Computed values

Li2NiMn(PO4)2 in P21/m | r2SCAN+U | computed band gap: 3.11 eV
CrGe₄ in I4/mmm | r2SCAN | computed band gap: 0.00 eV
ThCuAsSe in P-3m1 | HSE06 | computed band gap: 1.35 eV
CoCu₂SiTe₄ in I4̄2m | HSE06 | computed band gap: 1.20 eV
MnO₉Sr₃Tc₂ in C2/c | r2SCAN+U | computed band gap: 0.00 eV
Co3TiS5 in P-6m2 | r2SCAN+rVV10 | computed band gap: 0.00 eV
Pd3TiO5 in P2/m | HSE06 | computed band gap: 0.96 eV
CsF₂₂H₆NSi₂Sr in P1 | HSE06 | computed band gap: 6.95 eV
CsInPo₂ in I4/mcm | r2SCAN+rVV10 | computed band gap: 1.11 eV
BiCo₃ in P4/nmm | r2SCAN+rVV10 | computed band gap: 0.00 eV
B₆C₂F₁₂ in R3̄ | HSE06+D3 | computed band gap: 8.40 eV
Ga₃MoZr in P1̄ | r2SCAN | computed band gap: 0.00 eV